crystal	symmetry	method	remark	result	measured
Sr5V3O13	P63/m	RPA, on the try's structure	-	RPA ferromagnetic stabilization energy -7 meV per magnetic atom	-
Cd3SiO5	P4/nmm	HSE	-	calculated min. direct gap 2.52 eV	-
orthorhombic ordered MgGe0.5Si0.5N2	Pmn2_1	r²SCAN	-	rigidity modulus 93 GPa; elastic modulus (E) 236 GPa	-
AcN	P63mc	HSE	-	calculated min. direct gap 1.51 eV	-
Y2CTe	P63/mmc	r²SCAN	-	calculated VBM–CBM gap 0.00 eV	-
cubic Hf6Co8Be15	Fm-3m	r²SCAN	-	rigidity modulus 99 GPa; elastic modulus (E) 238 GPa	-
tetragonal Cd2MnTe3	I-4m2	HSE	-	calculated min. direct gap 2.15 eV; bandgap calculated with spin–orbit coupling (SOC) 1.95 eV	-
tetragonal CaV4O9	P4/n	r2SCAN+U+rVV10	the magnetic order is undecided	largest local moment 0.70 Bohr magnetons; magnetization 0.00 T; E(lowest non-FM order) − E(FM) -4 meV per magnetic atom	-
orthorhombic Ti4MoCo(1 0 4) slab	Amm2	r²SCAN	-	surface energy 2.24 J/m^2	-
cubic ordered Ba0.5Sr0.5O	Fd-3m	r²SCAN	-	calculated VBM–CBM gap 2.78 eV	-
tetragonal Ga2GeTe	I-42d	r2SCAN+rVV10	-	atomic volume 26.1 Å³ per atom	-
triclinic Fe11O12	P-1	r2SCAN+U	-	K_0 172 GPa	-
monoclinic AlTeI(1 0 0) slab	P2_1/c	r²SCAN	-	valence band maximum below the vacuum level 6.39 eV	-
hexagonal K3Ir2H9	P6_3/mmc	r²SCAN	-	atomic volume 14.5 Å³ per atom	-
hexagonal Mn2ZnC	P6_3/mmc	r²SCAN	the magnetic order is undecided	largest local moment 2.55 Bohr magnetons; magnetization 0.00 T; magnitude of the spin polarisation P at the Fermi energy 0.00 %; E(lowest non-FM order) − E(FM) -3 meV per magnetic atom	-
monoclinic Hf4ON	P2_1/c	the RPA on formation and cohesion (on r2SCAN's orbitals)	-	RPA cohesive energy 6.96 eV atom⁻¹; formation energy in the random phase approximation -1.53 eV atom⁻¹	-
ferberite (FeWO4)	-	r2SCAN+U	-	net magnetization 0.00 μB/atom	-
tetragonal RbNiAs	P4/nmm	r²SCAN	-	atomic volume 30.6 Å³ per atom	-
RbGa3	I-4m2	r²SCAN	-	D_calc 4.95 g/cc; decomposition energy (negative if stable) -46 meV per atom; cohesive energy (E_coh) 2.54 eV atom⁻¹	-
triclinic Cu7Mn11O24	P1	r2SCAN+U+rVV10	-	net magnetization 0.86 μB/atom	-
cubic AgBi5S8	F-43m	HSE	-	atomic volume 28.0 Å³ per atom	-
hexagonal Y(OH)3	-	r2SCAN+rVV10	-	heat of formation -2.15 eV atom⁻¹	formation enthalpy -1413 kJ/mol (298 K)
orthorhombic La2Te5	Cmcm	HSE	-	calculated VBM–CBM gap 0.00 eV	-
Li3VO4	Pmn21	r²SCAN	-	heat of formation -2.55 eV atom⁻¹	-